According to RPBE//rev-vdW-DF2, the reaction N2H4* → 2 NH2* on Mo(110) precovered with 1.1 PhEt per nm² (1.75 nm² cell, PhEt: ethylbenzene) (remark: not checked against measurements) has a ΔE$_{rxn}$ (species adsorbed separately) of -2.65 eV.
At the r2SCAN level, an O atom (bonded to 1 In, 1 Ga and 1 Zn; 3.36 Å from the defect) at interstitial H (charge -1; as a hydroxyl; nearest metals In at 2.5 Å, In at 2.6 Å, In at 2.6 Å, Ga at 2.9 Å and In at 3.0 Å) in amorphous indium gallium zinc oxide with an atomic ratio of In:Ga:Zn = 1:2:1 (remark: not checked against measurements; a learned potential made the glass; it may ionize in a larger cell; metals trap two of the electrons, and in HSE06 such forms are almost never as stable as charge +1; includes a lasting rearrangement of the glass; without the cell's charged background, about 0.2 eV higher per unit of positive charge; with the core hole its sign may differ) shows an initial-state O 1s core-level shift (CLS) from the mean O binding energy in the defect-free film of -0.24 eV and an initial-state ΔBE(O 1s) vs. the same atom without the defect of -0.09 eV.
According to scalar-relativistic MP2, an isolated pair of neutral Ag and La atoms (lowest electronic state found, head-on collision, by centre-of-mass energy) (remark: not checked against measurements) has an apsis of the collision at 1 eV of 2.093 Å, an apsis of the collision at 100 eV of 1.219 Å, an apsis of the collision at 300 eV of 0.981 Å and an apsis of the collision at 1000 eV of 0.727 Å.
At the PBE0-D3(BJ)/SMD//B3LYP-D4 level, Si–N bond cleavage by aqueous OH⁻ in the silicon nitride cluster model Si(NH$_2$)(OH)$_2$-N(SiH$_3$)$_2$ (3 further explicit waters, etchant at 1 mol/L, associative path) (remark: this method missed its lab check; ωB97M-V's Si-N barriers are far below those from measured etch rates) shows an effective activation Gibbs energy at 25 °C (maximum rise above the lowest preceding minimum, reactants included) of 52.9 kJ/mol and a per-bond log10 TST rate (rate in s⁻¹) for 1 M etchant at T = 25 °C of 3.5.
According to r2SCAN, an O atom (bonded to 4 Zn at 1.93 to 2.04 Å) in amorphous In-Zn oxide (In:Zn = 1:5) (defect-free, quenched sample 1) (remark: such values missed their lab check; a learned potential made the glass) has a nuclear quadrupole coupling constant C_Q of ¹⁷O of 3.01 MHz and an asymmetry parameter η of the electric field gradient tensor of 0.46.
According to LDA, barium-doped Hf$_{0.5}$Zr$_{0.5}$O$_2$, monoclinic P21/c polymorph, 3.12% cation-site substitution, 1.56% of O sites vacant as compensation (clamped to the polar phase's (111) plane at 0% biaxial strain, in its own lowest orientation, one quasi-random Zr16Hf15BaO63 cell) (remark: not checked against measurements) has a shortest cell edge in the pseudocubic setting of 5.062 Å, a b$_{pc}$ (a$_{pc}$ ≤ b$_{pc}$ ≤ c$_{pc}$) of 5.156 Å and a longest cell edge in the pseudocubic setting of 5.329 Å.
According to harmonic transition-state theory on optB88-vdW//rev-vdW-DF2, the reaction C2H2* → CHC* + H* on Si-terminated hexagonal MoSi2(10-11) (remark: the same calculation in rev-vdW-DF2 missed its lab check on barriers) has a log10(k$_1$/s⁻¹), forward step, T = 200 °C of -1.4, a log10(k$_1$/s⁻¹), forward step, T = 300 °C of 1.2, a log10(k$_1$/s⁻¹), forward step, T = 400 °C of 3.0, a lg(k$_{rev}$/s⁻¹) at 300 °C, site-normalised, unit coverages of 1.2 and a log10 γ at 300 °C, γ = reaction probability per gas-surface collision of 0.0.
At the ωB97M-V//ωB97X-D3(BJ) level, the gas-phase dissociation BH2(NEtMe)⁺ → BH(NEtMe)⁺ + H (remark: not checked against measurements) shows a 0 K dissociation energy of 1.63 eV.
According to harmonic transition-state theory on r²SCAN+rVV10//rev-vdW-DF2, the elementary step MoF$_4$* + * → MoF$_3$* + F* on Mo$_5$Si$_3$(110) with Si termination (remark: the same calculation in rev-vdW-DF2 missed its lab check on barriers; the saddle is mainly another motion than the bond's breaking; further bonds break past the saddle) has a log10(k$_1$/s⁻¹), forward step, T = 200 °C of 11.9, a log10(k$_1$/s⁻¹), forward step, T = 300 °C of 12.0, a log10(k$_1$/s⁻¹), forward step, T = 400 °C of 12.0 and a lg(k$_{rev}$/s⁻¹) at 300 °C, site-normalised, unit coverages of 4.0.
At the transition-state theory on rev-vdW-DF2//r²SCAN+rVV10 level, the reaction Sn (second layer) + Si (top layer) → Sn (top layer) + Si (second layer) (direct exchange between the top two layers; the two bonded atoms swap places directly, with no adatom or vacancy to help) on Cl-terminated Si(001)-(2×1) under −3.0% in-plane strain (2.22 nm² cell) (remark: not checked against measurements) shows a log10 of the rate coefficient for crossing the barrier, in s⁻¹, at 400 °C of -2.3, a log10 of the rate coefficient for crossing the barrier, in s⁻¹, at 600 °C of 1.3, a log10 of the rate coefficient for crossing the barrier, in s⁻¹, at 800 °C of 3.6 and a log10 of the rate coefficient for crossing the barrier, in s⁻¹, at 1000 °C of 5.2.
According to transition-state theory on rev-vdW-DF2//r²SCAN+rVV10, BCl3 adsorbed on amorphous Si$_2$N$_2$O with surface coverages of 1.7 nm⁻² for NH$_2$, 3.4 nm⁻² for OH and 3.4 nm⁻² for NH (1.18 nm² cell) (remark: not checked against measurements; includes a surface proton's move; one patch of a glass that a learned potential made; the slab has a lower form) has an activation energy of non-dissociative desorption at 250 °C (Arrhenius) of 1.34 eV, a log10 k$_{des}$ (k$_{des}$ in s⁻¹) for desorption of the intact molecule at 150 °C of 1.9, a log10 k$_{des}$ (k$_{des}$ in s⁻¹) for desorption of the intact molecule at 250 °C of 4.9, a log10 k$_{des}$ (k$_{des}$ in s⁻¹) for desorption of the intact molecule at 350 °C of 7.0 and a log10 k$_{des}$ (k$_{des}$ in s⁻¹) for desorption of the intact molecule at 450 °C of 8.5.
At the scalar-relativistic ωB97M-V level, the isolated neutral Rh–Hg diatomic system (lowest electronic state found, classical scattering by the repulsive part of the potential, by centre-of-mass energy) (remark: not checked against measurements) shows a diffusion cross section at 100 eV of 5.55 Å², a diffusion cross section at 300 eV of 3.60 Å², a diffusion cross section at 1000 eV of 2.09 Å² and a diffusion cross section at 3000 eV of 1.18 Å².
According to r²SCAN+rVV10, polar orthorhombic (Pca21) ZrO$_2$ with Nd on 12.5% of the cation sites and compensating vacancies on 3.12% of the O sites (stress-free, one quasi-random Zr28Nd4O62 cell) (remark: the polar phase is strongly distorted) has a Bader charge of Nd (average) of 2.21 e, a Bader charge of Zr (average) of 2.68 e and a Bader charge of O (average) of -1.35 e.
According to HSE06, the Nb interstitial ($\mathrm{Nb_{i}}$) in diamond cubic Si (net spin 1 μB at charge 0 and 0 μB at charge -1) (remark: such energies were too low in their lab check) has a vertical transition energy for radiative electron capture, initial charge state 0 of 0.11 eV, a Franck-Condon photoionization energy for electron release from charge -1 of 0.26 eV, a vertical transition energy for radiative hole capture, initial charge state -1 of 0.88 eV and a vertical hole photoionization energy of the defect in charge state 0 of 1.03 eV.
At the ωB97M-V//PBE0-D3(BJ) level, the gas-phase reaction MoCp(CO)2(NO) → Mo(CO)2(NO) + Cp (remark: not checked against measurements; unsure, as CCSD(T) disagrees) shows an enthalpy of bond dissociation at 298 K of 501.9 kJ/mol, a Gibbs free energy of reaction at 298 K and 1 bar of 438 kJ/mol, a Gibbs free energy of reaction at 500 K and 1 bar of 393 kJ/mol and a Gibbs free energy of reaction at 700 K and 1 bar of 349 kJ/mol.
According to r2SCAN, W_Ni at the Σ3 (111)[1$\bar{1}$0] STGB in CsCl-type NiAl (one solute atom per 0.57 nm²) (remark: not checked against measurements) has an energy change on moving the solute from a substitutional site in bulk NiAl to the most stable segregation site of -0.50 eV.
According to r2SCAN, Ta on Ge's site in diamond-cubic Ge in Fd-3m (charge -1, 2 unpaired electrons) has a Ta-Ge bond length (4 nearest Ge atoms) of 2.52 Å and a stretching force constant between tantalum and each of its 4 nearest germanium atoms of 9.8 eV/Å².
According to r2SCAN, a freestanding nanowire (growth direction [110], diameter 1.16 nm) of Al$_3$Sc in #221 (36 atoms per repeat, as Al27Sc9, 300 K, current along the wire) (remark: not checked against measurements) has a ballistic conductance for a Fermi level shift of -0.2 eV of 6.36 G₀, a ballistic conductance for a Fermi level shift of -0.1 eV of 5.92 G₀, a ballistic conductance for a Fermi level shift of +0.1 eV of 4.80 G₀ and a ballistic conductance for a Fermi level shift of +0.2 eV of 4.45 G₀.
At the r2SCAN level, silicon-doped GaAs (F-43m) with a dopant concentration of 8.1×10²⁰ atoms/cm³ (3.7% of the arsenic replaced) (periodic array of neutral dopants, at the undoped r2SCAN lattice, no spin-orbit coupling) (remark: not checked against measurements) shows a shift of the valence band maximum on doping, referenced to the host atomic cores of 0.124 eV, a valence-band-edge spectral weight after doping of 94 %, a silicon character of the valence band edge of 4.9 %, a dopant-induced CB edge shift (host-core reference) of 0.089 eV, an unfolded spectral weight of the conduction band minimum of 94 % and a silicon character of the conduction band edge of 0.6 %.
At the r²SCAN on r²SCAN+rVV10 geometries level, a C atom (bonded to 3 H and N; one of 3 alike) of intact adsorbed NMe3 on bare Cu(111) slab (coverage 1.14 per nm²) shows a Bader charge on C in the ground state of 0.29 e, a Bader charge of C with the core hole (hole charge included) of -0.80 e and a number of electrons gained by the adsorbate on core-hole formation from Bader analysis, which overestimates the charge transfer of 0.35.
According to r²SCAN+rVV10, the reaction N-H* + SiMe3(NMe2) → N-SiMe2(NMe2)* + CH4 (first ligand exchange) on β-Si$_3$N$_4$(0001) with 6.0 surface NH$_2$ and 6.0 surface NH species per square nanometre (1.50 nm² cell) (remark: not checked against measurements) has an adsorption energy before reaction, E(adsorbed) − E(separated) of -0.54 eV, a reaction energy from separated reactants to separated products of -1.09 eV, an energy of reaction from isolated reactants to isolated products, at the best site identified of -1.18 eV, an energy of reaction from isolated reactants to adsorbed products, before any product desorbs of -1.12 eV and an energy needed to release the adsorbed product into the gas phase of 0.03 eV.
According to r2SCAN, an O atom (neighbours Ga at 1.83 Å (which has 5 O), Zn at 2.03 Å (4 O), In at 2.14 Å (6 O), In at 2.25 Å (5 O); 3.19 Å from the defect) at an O vacancy (charge 0; the missing O was bonded to 2 In and 1 Ga; nearest metals Ga at 1.6 Å, In at 1.8 Å, In at 2.4 Å, Ga at 3.3 Å and Zn at 3.4 Å) in amorphous InGaZnO4 (cooled at 3 K/ps) (remark: not checked against measurements; a learned potential made the glass; with the core hole its sign may differ) has an initial-state O 1s core-level shift (CLS) from the mean O binding energy in the defect-free film of 0.04 eV and an initial-state ΔBE(O 1s) vs. the same atom without the defect of -0.32 eV.
At the r²SCAN+rVV10 level, the band of the antisymmetric Mo-F stretch of F bonded to Mo (mixed with the bend of OH bonded to two Al; 2 modes per cell) at the reacting site before the step O-H* + O-MoF5* → (O)2MoF4* + HF (earlier: MoF6 binds at O-H and loses F as HF) on hydroxylated α-Al$_2$O$_3$(0001) surface with 15.3 bridging OH groups per nm² (1.4 nm² cell) (remark: such values missed their lab check in r2SCAN+rVV10; less sure, as it couples to atoms that were held) shows an ω$_{harm}$ (intensity-weighted mean) of 615 cm⁻¹.
At the scalar-relativistic LDA level, the isolated neutral Na–Ga diatomic system (lowest electronic state found, relative to the separate atoms) (remark: not checked against measurements) shows a potential energy of interaction with the atoms 1.6 Å apart of 5.109 eV, a potential energy of interaction with the atoms 1.8 Å apart of 2.519 eV, a potential energy of interaction with the atoms 2 Å apart of 0.926 eV, a potential energy of interaction with the atoms 2.2 Å apart of 0.017 eV, a potential energy of interaction with the atoms 2.4 Å apart of -0.459 eV and a potential energy of interaction with the atoms 2.6 Å apart of -0.828 eV.
At the RPBE//rev-vdW-DF2 level, the (100) facet of TiN, N/Ti-terminated, with adsorbed C$_6$H$_6$ (1.07 nm² cell) (remark: not checked against measurements) shows a mean adsorption energy (per adsorbate, negative for favorable adsorption) at a surface density of 0.9 nm⁻² of 0.36 eV, a mean adsorption energy (per adsorbate, negative for favorable adsorption) at a surface density of 1.9 nm⁻² of 0.47 eV and a mean adsorption energy (per adsorbate, negative for favorable adsorption) at a surface density of 2.8 nm⁻² of 0.43 eV.
According to r²SCAN+rVV10, one He atom in non-crystalline Si$_4$O$_5$N$_2$ (at one cell's bottleneck, in a ring of 8 Si, 3 N and 5 O atoms, centred 1.98 Å from the nearest atom of the undisturbed glass, closest contact He to O 2.21 Å, at the transition state) (remark: a learned potential made the glass) has a maximum guest harmonic frequency in the frozen-host approximation of 580 cm⁻¹ and a 2nd highest harmonic frequency of the guest (host atoms fixed) of 240 cm⁻¹.
At the HSE06 on r²SCAN geometries level, a Ga atom (bonded to 4 O; to 5 O without the defect; 2.18 Å from the defect) at an O vacancy holding one H (charge +1; as H on metal; the missing O was bonded to 3 In and 1 Ga; nearest metals In at 2.1 Å, Ga at 2.2 Å, In at 2.3 Å, In at 2.7 Å and Zn at 3.0 Å) in amorphous indium gallium zinc oxide with an atomic ratio of In:Ga:Zn = 4:1:1 (remark: such values missed their lab check; a learned potential made the glass) shows a ⁷¹Ga C_Q of 34.3 MHz.
According to rev-vdW-DF2//r²SCAN+rVV10, the etch step (*Ge)(*Si)SiCl2 → the surface without it + SiCl2(g) (SiCl2 leaving; once the site has reacted with 1 HCl) on Si0.5Ge0.5(100)-(2×1), with one Cl on each dimer atom (1.22 nm² cell) (remark: r2SCAN+rVV10 missed its lab check on barriers; a lower path may exist; includes the strain of a crowded layer; one random arrangement of the alloy; the product is barely a minimum; the saddle may be that of another motion) has a backward barrier from the adsorbed product state of 0.07 eV.
According to HSE06, an O–O defect pair ($\mathrm{O_{i}}$–$\mathrm{O_{i}}$) in HfZrO$_4$ in #7 (polar orthorhombic phase, Hf and Zr in alternate (001) planes, charge -1, spin 1/2, about C1 symmetry, nucleus: Zr with 9 O at 2.04 to 2.82 Å, 2.1 Å from the atom with the most spin) (remark: this charge is never the stable one) has a ⁹¹Zr quadrupole coupling constant C$_Q$ of 29.9 MHz, a η$_Q$ of 0.80, a site spin magnetisation (Voronoi-cell integration) of -0.015 electrons, a s-projected spin magnetization within the atom's PAW sphere of -0.003 electrons, a PAW-sphere p spin population of the atom of -0.001 electrons and a N$_d$↑ − N$_d$↓ in the atom's PAW sphere of -0.012 electrons.
At the transition-state theory on HSE06-D3(BJ)//r²SCAN+rVV10 level, the reaction Mo(NtBu)2(NMe2)2 → Mo(NtBu)2(NMe2)* + NMe2* (Mo(NtBu)2(NMe2)2 = bis(tert-butylimido)bis(dimethylamido)molybdenum) on amorphous WO$_3$ with 4.1 OH/nm² (model of the native oxide on W) (1.46 nm² cell, gas at 10 Pa) (remark: r2SCAN+rVV10 missed its lab check on sticking probabilities; a lower path may exist; one patch of a glass that a learned potential made; with estimated vibrations) shows a log10 of the first-order rate constant for reaction of the adsorbed species, in s⁻¹, at 250 °C of 10.8.
At the PBE0-D4//rev-vdW-DF2 level, the reaction 2 SnCl$_2$(s) = Sn$_2$Cl$_4$(g) (chain structure, space group Pnma, 4 formula units per primitive cell) (remark: the same calculation in rev-vdW-DF2 missed its lab check on differences between like compounds) shows a sublimation energy excluding zero-point and thermal contributions of 166.1 kJ/mol and a Δ$_{sub}$H at 298 K of 161.7 kJ/mol.
At the r2SCAN level, wurtzite Al$_{0.67}$Sc$_{0.33}$N with 8.33% B on the cation sublattice (stress-free, one quasi-random Al28Sc16B4N48 cell) (remark: the same calculation in r2SCAN+rVV10 missed its lab check) shows an ion-clamped dielectric constant perpendicular to c of 5.09 and an ε$_∞$,∥ of 5.32.